PBEsol ΔSCF on r2SCAN+rVV10 geometries gives a surface Si atom (bonded to O and 2 C, and to F of the adsorbate; 1.3 Å below the adsorbate-free surface's top heavy atom) beside reacted MoF6 (split into CH3F5Mo (with CH3 from the slab, with no bond to the surface) and F (on Si)) on amorphous SiO2 with 2.1 OSiMe3 and 2.1 OH per nm² (adsorbate coverage of 0.69 per nm²) (remark: its lab check passed, but had no case like this; one small patch, and a learned potential made the glass; the surface is metastable, as it has a lower form; other products may be lower) a core-level Si 2p3/2 binding energy (from the vacuum level of the adsorbate-free surface, calibrated to one measured line) of 106.96 eV and a core-level Si 2p3/2 binding-energy shift (relative to the substrate's own line) of -1.17 eV.
r2SCAN ΔSCF on r2SCAN+rVV10 geometries gives a surface Si atom (bonded to 3 Si, and to S of the adsorbate; 0.3 Å below the adsorbate-free surface's top heavy atom) beside reacted SOCl2 (split into OS (on Si) and 2 × Cl (on Si)) on pristine p(2×2)-reconstructed Si(100) with buckled dimers (adsorbate coverage of 0.85 per nm²) (remark: its lab check passed, but had no case like this; other products may be lower) a core-level Si 2p3/2 binding energy (from the vacuum level of the adsorbate-free surface, calibrated to one measured line) of 104.65 eV, a core-level Si 2p3/2 binding-energy shift (relative to the substrate's own line) of 0.40 eV, an initial-state part of the Si 2p3/2 shift (relative to the substrate's own line) of 0.31 eV and a final-state (screening) part of the Si 2p3/2 shift (relative to the substrate's own line) of 0.09 eV.